Ca2Sb (I4/mmm, no. 139) / the study of doping limits (r2SCAN+rVV10, against HSE06's band edges) / n-type doping limit below the conduction-band bottom -0.67 eV